DFT results

AlCl3 [R-3], neutral vacancy on the Cl sublattice, 32-atom host supercell, Al-rich regime / rVV10 / E_form 1.78 eV
MgHgSe2 [Pmn21], neutral vacancy on the Mg sublattice, 32-site supercell, all Δμ = 0 relative to the elemental phases / GGA-PBEsol / E_form 4.48 eV
V3Zn2N [P4132], neutral O in an interstitial position, 24-site supercell, all Δμ = 0 relative to the elemental phases / LAK (remark: doubtful: it includes the strain energy of another functional's geometry) / E_form 0.05 eV
Y4Pd3Ge [Pmm2], neutral Pd vacancy (site 2 of 3), 32-atom cell, from the pure elements / r2SCAN+D3(BJ) / E_form 2.19 eV
Sc10Ge3Te3 [P-62m], neutral antisite Ge on the Te sublattice, 32-site supercell, all Δμ = 0 relative to the elemental phases / AM05 (remark: doubtful: it includes the strain energy of another functional's geometry) / E_form 0.14 eV
HfZr3VN5 [I4mm], neutral vacancy on the Zr sublattice (site 2 of 3), 50-site supercell, all Δμ = 0 relative to the elemental phases / r²SCAN (remark: not the ground state) / E_form 3.60 eV
HfZrCS [P-6m2], neutral C self-interstitial, 32-site supercell, all Δμ = 0 relative to the elemental phases / GGA-PBEsol / E_form 3.27 eV
Sn2Pt2S7Te [Cm], neutral antisite Pt on the S sublattice (site 5 of 5), 24-site supercell, all Δμ = 0 relative to the elemental phases / vdW-DF-C09 (remark: doubtful: it includes the strain energy of another functional's geometry) / E_form 2.25 eV
NaAuS2O8 [P21/c], neutral antisite S on the Au sublattice, 48-site supercell, all Δμ = 0 relative to the elemental phases / r²SCAN / E_form 1.19 eV
MgLa2Si2 [P4/mbm], neutral vacancy on the Mg sublattice, 30-site supercell, all Δμ = 0 relative to the elemental phases / PET-MAD-S 1.6 (machine-learned potential) / E_form 1.35 eV
In6AlAs4Sb3 [R3m], neutral vacancy on the Sb sublattice (next to 1 Al and 3 In), 42-site supercell, all Δμ = 0 relative to the elemental phases / GGA-PBEsol (remark: doubtful: it relaxed to a cell whose proportions differ from the given one's by over 8%) / E_form 1.86 eV
BeSe [P4/nmm], neutral H in an interstitial position, 64-atom host supercell, Se-rich regime / PBEsol+D3(BJ) (remark: doubtful: it includes the strain energy of another functional's geometry) / E_form 2.11 eV
Nb6WZn [I4/mmm], neutral antisite W on the Zn sublattice, 32-site supercell, all Δμ = 0 relative to the elemental phases / HSE (remark: doubtful: it includes the strain energy of another functional's geometry) / E_form -0.76 eV
Ga3Al4P7 [R3], neutral Al self-interstitial, 28-site supercell, all Δμ = 0 relative to the elemental phases / SCAN+rVV10 (remark: doubtful: it includes the strain energy of another functional's geometry) / E_form 4.26 eV
Ru4IrNiAl6 [P4mm], neutral vacancy on the Ru sublattice (site 4 of 4), 48-site supercell, all Δμ = 0 relative to the elemental phases / GGA-PBEsol / E_form 1.40 eV
V6MoAl [Pm-3], neutral vacancy on the Mo sublattice, 32-site supercell, all Δμ = 0 relative to the elemental phases / optB86b-vdW (remark: doubtful: it includes the strain energy of another functional's geometry) / E_form 3.08 eV